When BeXeF2 (C2221) is calculated with HSE06, the computed least direct gap is 7.25 eV and the computed band gap with spin-orbit coupling is 6.78 eV.